Within DFT-LDA, Mg3Y3CuZnGa [P3, no. 143] is found to have a mean density of states in a window of roughly ±0.4 eV centred on EF of 0.792 states/eV per atom.
Co replacing Pt (4-fold site) in Pt2Si (diplatinum silicide) [P31m, no. 157] (1 in every 18 substituted) was studied in optB88-vdW, where its mean density of states in a window of roughly ±0.4 eV centred on EF equals 0.317 states/eV per atom.